DFT results

Calculations on the (100) surface of Y4As3Se (space group I4/mmm, tetragonal) with r2SCAN yield a surface energy γ of 0.70 J/m2.

Calculations on the (116) surface of Ga2SnTe (gallium tin telluride) (space group I-42d, tetragonal) with r2SCAN+rVV10 yield a surface energy γ of 0.65 J/m2.

Calculations on the (120) surface of HoGaO3 (space group Pnma) with r2SCAN yield a surface energy γ of 1.60 J/m2.

With r2SCAN, we obtain for the (012) surface of SrMo5O8 (strontium molybdenum oxide) (space group P2_1/c, monoclinic) (remark: may be polar) a surface energy γ of 1.31 J/m2.

Calculations on the (221) surface of ZnB4Se3 (space group P-43m, cubic) with r2SCAN (remark: may be polar) yield a surface energy γ of 0.27 J/m2.

With r2SCAN, we obtain for the (001) surface of Zr2WN2 (zirconium tungsten nitride) (space group P4/nmm, tetragonal) a surface energy γ of 1.40 J/m2.

With r2SCAN, we obtain for the (100) surface of V2Ba2TlCsO8 (space group P2_1, monoclinic) a surface energy γ of 0.47 J/m2.

Calculations on the (001) surface of BPH4 (space group Pmma) with r2SCAN+rVV10 yield a surface energy γ of 0.12 J/m2.